A (010) slab of BRu (#71) (4.9 Å thick layer) was studied in HSE06 (remark: doubtful: it includes the strain energy of another functional's geometry), where its surface energy per unit area equals 3.46 J/m^2.
Within LDA, a (100) slab of F$_6$SrTe (#12) (8.9 Å thick layer) (remark: doubtful: it includes the strain energy of another functional's geometry) is found to have a surface energy per unit area of 0.22 J/m^2.
A (100) slab of Ag$_3$BaIn (#107) (5.0 Å thick layer) was studied in r2SCAN, where its surface energy per unit area equals 0.65 J/m^2.
A (100) slab of HfSnZr (#129) (6.1 Å thick layer) was studied in PET-MAD-S 1.6 (machine-learned potential), where its surface energy per unit area equals 1.89 J/m^2.